Simulation summary

According to DFT (r2SCAN), Ca$_2$Ir$_4$Ga$_3$Ge (space group #115) has a plasma frequency of 3.95 eV, a r.m.s. Fermi speed of 5.30 ×10⁵ m/s, a ρ$_0$ × λ of 17.4 ×10⁻¹⁶ Ω m², a minimum plasma frequency of 2.64 eV, a largest principal plasma frequency of 4.47 eV and a figure of merit ρλ along the optimal transport axis of 13.8 ×10⁻¹⁶ Ω m².
According to DFT (r2SCAN), MgAg$_3$Au (space group #63) has a plasma frequency of 6.88 eV, a r.m.s. Fermi speed of 11.0 ×10⁵ m/s, a ρ$_0$ × λ of 12.0 ×10⁻¹⁶ Ω m², a minimum plasma frequency of 6.38 eV, a largest principal plasma frequency of 7.23 eV and a figure of merit ρλ along the optimal transport axis of 11.0 ×10⁻¹⁶ Ω m².
At the DFT (r2SCAN) level, Y$_2$PtAs$_2$ (space group #186) shows a plasma frequency of 1.86 eV, a r.m.s. Fermi speed of 4.58 ×10⁵ m/s, a ρ$_0$ × λ of 67.2 ×10⁻¹⁶ Ω m², a minimum plasma frequency of 1.85 eV, a largest principal plasma frequency of 1.86 eV and a figure of merit ρλ along the optimal transport axis of 61.1 ×10⁻¹⁶ Ω m².
At the DFT (r2SCAN) level, Ti4Ni4Si7 (space group I4/mmm) shows a plasma frequency of 2.18 eV, a r.m.s. Fermi speed of 2.13 ×10⁵ m/s, a ρ$_0$ × λ of 24.7 ×10⁻¹⁶ Ω m², a minimum plasma frequency of 1.92 eV, a largest principal plasma frequency of 2.62 eV and a figure of merit ρλ along the optimal transport axis of 19.3 ×10⁻¹⁶ Ω m².
At the DFT (r2SCAN) level, La2Rh3InAs4 (space group P-4m2) shows a plasma frequency of 3.28 eV, a r.m.s. Fermi speed of 4.77 ×10⁵ m/s, a ρ$_0$ × λ of 23.9 ×10⁻¹⁶ Ω m², a minimum plasma frequency of 2.29 eV, a largest principal plasma frequency of 3.67 eV and a figure of merit ρλ along the optimal transport axis of 20.0 ×10⁻¹⁶ Ω m².
According to DFT (r2SCAN), Sc$_2$IrGa$_3$ (space group #194) has a plasma frequency of 0.87 eV, a r.m.s. Fermi speed of 1.76 ×10⁵ m/s, a ρ$_0$ × λ of 150 ×10⁻¹⁶ Ω m², a minimum plasma frequency of 0.78 eV, a largest principal plasma frequency of 1.02 eV and a figure of merit ρλ along the optimal transport axis of 129 ×10⁻¹⁶ Ω m².
According to DFT (r2SCAN), Y6As5P (space group C2/m) has a plasma frequency of 1.73 eV, a r.m.s. Fermi speed of 6.10 ×10⁵ m/s, a ρ$_0$ × λ of 102 ×10⁻¹⁶ Ω m², a minimum plasma frequency of 1.73 eV, a largest principal plasma frequency of 1.74 eV and a figure of merit ρλ along the optimal transport axis of 101 ×10⁻¹⁶ Ω m².
According to r2SCAN+U, LuPu$_2$O$_4$ (space group #227) has a plasma frequency of 0.35 eV, a r.m.s. Fermi speed of 1.35 ×10⁵ m/s, a ρ$_0$ × λ of 747 ×10⁻¹⁶ Ω m² and a spin polarisation of the current of 100 %.
According to DFT (r2SCAN), PdPt$_6$Al (space group #123) has a plasma frequency of 5.33 eV, a r.m.s. Fermi speed of 4.15 ×10⁵ m/s, a ρ$_0$ × λ of 7.78 ×10⁻¹⁶ Ω m², a minimum plasma frequency of 5.05 eV, a largest principal plasma frequency of 5.47 eV and a figure of merit ρλ along the optimal transport axis of 7.57 ×10⁻¹⁶ Ω m².
According to DFT (r2SCAN), PdCuAu$_2$ (space group #123) has a plasma frequency of 7.07 eV, a r.m.s. Fermi speed of 9.97 ×10⁵ m/s, a ρ$_0$ × λ of 10.2 ×10⁻¹⁶ Ω m², a minimum plasma frequency of 6.65 eV, a largest principal plasma frequency of 7.27 eV and a figure of merit ρλ along the optimal transport axis of 9.95 ×10⁻¹⁶ Ω m².
According to DFT (r2SCAN), ScHfRhCu (space group #216) has a plasma frequency of 5.04 eV, a r.m.s. Fermi speed of 5.10 ×10⁵ m/s and a ρ$_0$ × λ of 10.3 ×10⁻¹⁶ Ω m².
According to DFT (r2SCAN), MgNiRhSb (space group F-43m) has a plasma frequency of 5.70 eV, a r.m.s. Fermi speed of 5.63 ×10⁵ m/s and a ρ$_0$ × λ of 8.66 ×10⁻¹⁶ Ω m².
At the DFT (r2SCAN) level, TiPdAuZn (space group #216) shows a plasma frequency of 4.81 eV, a r.m.s. Fermi speed of 4.32 ×10⁵ m/s and a ρ$_0$ × λ of 9.75 ×10⁻¹⁶ Ω m².
According to DFT (r2SCAN), MgCo2Ga2 (space group P4/mbm) has a plasma frequency of 2.10 eV, a r.m.s. Fermi speed of 2.69 ×10⁵ m/s, a ρ$_0$ × λ of 33.7 ×10⁻¹⁶ Ω m², a minimum plasma frequency of 2.02 eV, a largest principal plasma frequency of 2.25 eV and a figure of merit ρλ along the optimal transport axis of 27.6 ×10⁻¹⁶ Ω m².
According to DFT (r2SCAN), TaMo$_3$Fe$_8$ (space group #156) has a plasma frequency of 2.60 eV, a r.m.s. Fermi speed of 2.42 ×10⁵ m/s, a ρ$_0$ × λ of 18.8 ×10⁻¹⁶ Ω m², a minimum plasma frequency of 2.51 eV, a largest principal plasma frequency of 2.64 eV and a figure of merit ρλ along the optimal transport axis of 18.4 ×10⁻¹⁶ Ω m².
At the DFT (r2SCAN) level, La$_2$PdAl$_7$ (space group #109) shows a plasma frequency of 2.95 eV, a r.m.s. Fermi speed of 5.73 ×10⁵ m/s, a ρ$_0$ × λ of 36.1 ×10⁻¹⁶ Ω m², a minimum plasma frequency of 2.31 eV, a largest principal plasma frequency of 3.23 eV and a figure of merit ρλ along the optimal transport axis of 31.8 ×10⁻¹⁶ Ω m².
According to DFT (r2SCAN), La$_7$IrPt$_4$ (space group #8) has a plasma frequency of 2.27 eV, a r.m.s. Fermi speed of 2.92 ×10⁵ m/s, a ρ$_0$ × λ of 29.8 ×10⁻¹⁶ Ω m², a minimum plasma frequency of 2.05 eV, a largest principal plasma frequency of 2.51 eV and a figure of merit ρλ along the optimal transport axis of 25.0 ×10⁻¹⁶ Ω m².
At the DFT (r2SCAN) level, La$_2$Ni$_4$InP$_3$ (space group #115) shows a plasma frequency of 3.60 eV, a r.m.s. Fermi speed of 4.21 ×10⁵ m/s, a ρ$_0$ × λ of 16.9 ×10⁻¹⁶ Ω m², a minimum plasma frequency of 2.87 eV, a largest principal plasma frequency of 3.91 eV and a figure of merit ρλ along the optimal transport axis of 14.5 ×10⁻¹⁶ Ω m².
According to DFT (r2SCAN), CaY$_2$Cu$_4$Ga$_2$ (space group #12) has a plasma frequency of 3.58 eV, a r.m.s. Fermi speed of 4.23 ×10⁵ m/s, a ρ$_0$ × λ of 17.6 ×10⁻¹⁶ Ω m², a minimum plasma frequency of 2.61 eV, a largest principal plasma frequency of 4.35 eV and a figure of merit ρλ along the optimal transport axis of 12.9 ×10⁻¹⁶ Ω m².
According to DFT (r2SCAN), CaMoRuP2 (space group I-4m2) has a plasma frequency of 3.07 eV, a r.m.s. Fermi speed of 3.51 ×10⁵ m/s, a ρ$_0$ × λ of 18.9 ×10⁻¹⁶ Ω m², a minimum plasma frequency of 1.66 eV, a largest principal plasma frequency of 3.58 eV and a figure of merit ρλ along the optimal transport axis of 14.2 ×10⁻¹⁶ Ω m².
According to DFT (r2SCAN), CaY$_3$Al$_2$ (space group #51) has a plasma frequency of 1.95 eV, a r.m.s. Fermi speed of 2.44 ×10⁵ m/s, a ρ$_0$ × λ of 34.1 ×10⁻¹⁶ Ω m², a minimum plasma frequency of 0.80 eV, a largest principal plasma frequency of 2.83 eV and a figure of merit ρλ along the optimal transport axis of 16.6 ×10⁻¹⁶ Ω m².
At the DFT (r2SCAN) level, Tl$_3$Mn$_2$ScSe$_6$ (space group #12) shows a plasma frequency of 2.01 eV, a r.m.s. Fermi speed of 3.10 ×10⁵ m/s, a ρ$_0$ × λ of 43.5 ×10⁻¹⁶ Ω m², a minimum plasma frequency of 1.60 eV, a largest principal plasma frequency of 2.48 eV and a figure of merit ρλ along the optimal transport axis of 30.3 ×10⁻¹⁶ Ω m².
According to DFT (r2SCAN), Ba2GaGe (space group P21/m) has a plasma frequency of 0.31 eV, a r.m.s. Fermi speed of 1.66 ×10⁵ m/s, a ρ$_0$ × λ of 920 ×10⁻¹⁶ Ω m², a minimum plasma frequency of 0.26 eV, a largest principal plasma frequency of 0.38 eV and a figure of merit ρλ along the optimal transport axis of 709 ×10⁻¹⁶ Ω m².
At the DFT (r2SCAN) level, Ba2ScCmO6 (space group Fm-3m) shows a plasma frequency of 2.15 eV, a r.m.s. Fermi speed of 3.38 ×10⁵ m/s, a ρ$_0$ × λ of 36.7 ×10⁻¹⁶ Ω m² and a spin polarisation of the current of 100 %.
According to DFT (r2SCAN), Zr$_3$Ni$_2$RuGa$_3$ (space group #189) has a plasma frequency of 2.44 eV, a r.m.s. Fermi speed of 3.56 ×10⁵ m/s, a ρ$_0$ × λ of 30.7 ×10⁻¹⁶ Ω m², a minimum plasma frequency of 1.66 eV, a largest principal plasma frequency of 3.53 eV and a figure of merit ρλ along the optimal transport axis of 15.6 ×10⁻¹⁶ Ω m².
At the DFT (r2SCAN) level, TiTa4Fe5 (space group P4/mmm) shows a plasma frequency of 4.59 eV, a r.m.s. Fermi speed of 4.37 ×10⁵ m/s, a ρ$_0$ × λ of 10.7 ×10⁻¹⁶ Ω m², a minimum plasma frequency of 4.37 eV, a largest principal plasma frequency of 4.70 eV and a figure of merit ρλ along the optimal transport axis of 10.2 ×10⁻¹⁶ Ω m².
At the DFT (r2SCAN) level, La2RuIrP2O2 (space group P-4m2) shows a plasma frequency of 2.79 eV, a r.m.s. Fermi speed of 5.91 ×10⁵ m/s, a ρ$_0$ × λ of 37.4 ×10⁻¹⁶ Ω m², a minimum plasma frequency of 0.28 eV, a largest principal plasma frequency of 3.41 eV and a figure of merit ρλ along the optimal transport axis of 25.0 ×10⁻¹⁶ Ω m².
According to DFT (r2SCAN), IrPd$_2$Al$_4$ (space group #65) has a plasma frequency of 5.15 eV, a r.m.s. Fermi speed of 7.60 ×10⁵ m/s, a ρ$_0$ × λ of 14.6 ×10⁻¹⁶ Ω m², a minimum plasma frequency of 4.62 eV, a largest principal plasma frequency of 5.47 eV and a figure of merit ρλ along the optimal transport axis of 12.7 ×10⁻¹⁶ Ω m².
At the DFT (r2SCAN) level, La$_4$Y$_5$Sc$_2$ (space group #12) shows a plasma frequency of 1.86 eV, a r.m.s. Fermi speed of 1.75 ×10⁵ m/s, a ρ$_0$ × λ of 26.9 ×10⁻¹⁶ Ω m², a minimum plasma frequency of 1.52 eV, a largest principal plasma frequency of 2.34 eV and a figure of merit ρλ along the optimal transport axis of 17.6 ×10⁻¹⁶ Ω m².
According to DFT (r2SCAN), Sc$_6$Pd$_2$In (space group #71) has a plasma frequency of 1.46 eV, a r.m.s. Fermi speed of 1.54 ×10⁵ m/s, a ρ$_0$ × λ of 39.7 ×10⁻¹⁶ Ω m², a minimum plasma frequency of 1.30 eV, a largest principal plasma frequency of 1.65 eV and a figure of merit ρλ along the optimal transport axis of 31.8 ×10⁻¹⁶ Ω m².
At the DFT (r2SCAN) level, Ru$_5$ZnAl$_6$ (space group #71) shows a plasma frequency of 3.86 eV, a r.m.s. Fermi speed of 5.96 ×10⁵ m/s, a ρ$_0$ × λ of 20.9 ×10⁻¹⁶ Ω m², a minimum plasma frequency of 3.15 eV, a largest principal plasma frequency of 4.80 eV and a figure of merit ρλ along the optimal transport axis of 15.1 ×10⁻¹⁶ Ω m².
According to DFT (r2SCAN), Ta6RhIr (space group Pm-3) has a plasma frequency of 3.82 eV, a r.m.s. Fermi speed of 5.45 ×10⁵ m/s and a ρ$_0$ × λ of 18.6 ×10⁻¹⁶ Ω m².